Simulation summary

When TlSr2CaCu2O7 (P4/mmm, tetragonal) (r2SCAN structure) is calculated with hybrid DFT (HSE06), the G/A (ballistic) across (001) is 0.0121 ×10¹⁵ S/m², the G/A (ballistic) across (100) is 0.259 ×10¹⁵ S/m², the G/A (ballistic) across (110) is 0.243 ×10¹⁵ S/m², the G/A (ballistic) across (101) is 0.247 ×10¹⁵ S/m² and the G/A (ballistic) across (111) is 0.237 ×10¹⁵ S/m².
We ran r2SCAN on HSE06 geometries on a nearest-neighbor Va_Al–H_i pair in AlN (charge +1, spin 3/2, about Cs symmetry) (remark: a state with opposed spins is lower; the ground state is unsure) and found that its total spin population on the Al atoms is 0.01 electrons, its total spin population on the H atoms is 0.04 electrons and its total spin population on the N atoms is 2.94 electrons.
When a rearranged form of amorphous Al2O3 with F, after replacing 2.7 O per nm² by 2 F each (1.11 nm² cell) is calculated with r2SCAN+rVV10 (remark: from a provisional projection; one patch of a glass that a learned potential made), the mean F-Al ICOHP for added F bonded to 2 Al is -4.99 eV and the mean ICOBI per F–Al bond, added F with 2 Al neighbours is 0.37.
When a nearest-neighbor F_i–H_i pair in monoclinic HfO2 (charge -1, spin 1/2, about C1 symmetry, nucleus: O with 4 Hf at 2.14 to 2.27 Å, 2.15 Å from the atom with the most spin) is calculated with hybrid DFT (HSE06) (remark: this charge is never the stable one), the ¹⁷O isotropic hyperfine coupling constant is -1.72 MHz, the b(¹⁷O) in A∥ = a + 2b is -6.59 MHz, the e²qQ/h for ¹⁷O is 0.33 MHz, the asymmetry parameter of the electric-field-gradient (EFG) tensor is 0.26, the Voronoi spin population of the atom is 0.081 electrons and the p-projected spin magnetization within the atom's PAW sphere is 0.018 electrons.